DFT results

crystal & space group & theory & remark & net magnetic moment [μB per atom] \\
\hline
PdHfTi2S6 & R-3 & DFT-r2SCAN & - & 0.0 \\
orthorhombic Ga₅Cr₇O₁₇ & Cmcm, No. 63 & r²SCAN+U & - & 0.0 \\
hexagonal Sc₃Al & P6₃/mmc, No. 194 & DFT-PBEsol & the magnetic order is undecided & 0.1 \\
orthorhombic Ca₃Cd₈ & Immm, No. 71 & DFT-r2SCAN & - & 0.0 \\
trigonal Cu₁₇In₉Ga₉RhO₃₆ & P3m1, No. 156 & r²SCANh & - & 0.0 \\
tetragonal Ag₂MgSiTe₄ & I4̄, No. 82 & r²SCAN+rVV10 & - & 0.0 \\
cubic NiSn₂F₆ & Pa3̄, No. 205 & r²SCAN+U & - & 0.0 \\
monoclinic La₁₅AgCu₁₆O₄₈ & Cm, No. 8 & r²SCAN+U & - & 0.0 \\
rhombohedral Ni₅Al₃Si₅ & R3m, No. 160 & DFT-r2SCAN & - & 0.0 \\
trigonal Zr₁₆Co₂As₁₇ & P3̄m1, No. 164 & DFT-r2SCAN & the magnetic order is undecided & 0.0 \\
Mg24IrMo6ReN32 & Cm & r²SCANh & - & 0.0 \\
cubic Y₂Ac₃Al₃O₁₂ & Ia3̄d, No. 230 & DFT-r2SCAN & - & 0.0 \\
TlCd2O2(BO3) & P2/m & DFT-r2SCAN & - & 0.0 \\
cubic Np₄Tc₇Ge₆ & Im3̄m, No. 229 & DFT-r2SCAN & - & 0.5 \\
tetragonal Li₂SiN₂ & I4̄2d, No. 122 & DFT-r2SCAN & - & 0.0 \\
Ca4ScGaAl2O10 & P21/c & DFT-HSE06 & - & 0.0 \\
monoclinic CuNbMoO₆ & P2₁, No. 4 & DFT-r2SCAN & - & 0.0 \\
rhombohedral BiTi₆S₁₃Br & R3, No. 146 & HSE06+D3 & - & 0.0 \\
γ-Nb4N3 & I4/mmm & DFT-r2SCAN & - & 0.0 \\
orthorhombic BeTe & Pnma, No. 62 & HSE06+D3 & - & 0.0 \\
rhombohedral ScInGaO₂ & R3̄m, No. 166 & DFT-r2SCAN & - & 0.0 \\
orthorhombic ScTi₄N₆ & Cmcm, No. 63 & DFT-r2SCAN & - & 0.0 \\
orthorhombic CsW₂O₆ & Cmmm, No. 65 & DFT-r2SCAN & - & 0.0 \\
Ba2Mo2O4(OH)F7 & P-1 & DFT-r2SCAN & - & 0.0 \\
trigonal In₂Cr₂Ti₇N₈ & P3̄m1, No. 164 & DFT-r2SCAN & - & 0.0 \\
CuAu2TaTe4 & I222 & r²SCAN+rVV10 & - & 0.0 \\
Y3Bi5O8I4Br4 & Cmm2 & r²SCAN+rVV10 & - & 0.0 \\
cubic Ba₂CePtO₆ & Fm3̄m, No. 225 & r²SCAN+U & - & 0.0 \\
rhombohedral Co₅Ga₂Ge₂ & R3̄m, No. 166 & DFT-r2SCAN & - & 0.0 \\
monoclinic BaCaTi₂O₆ & C2/c, No. 15 & DFT-HSE06 & - & 0.0 \\
TiVMoN3 & P-62c & DFT-r2SCAN & - & 0.0 \\
tetragonal HgIn₂SnS₆ & I4₁/amd, No. 141 & DFT-r2SCAN & - & 0.0 \\